According to DFT (r2SCAN), the (100) surface of LaNiBN in P4/nmm (3.8 Å film) has a WF of 2.68 eV.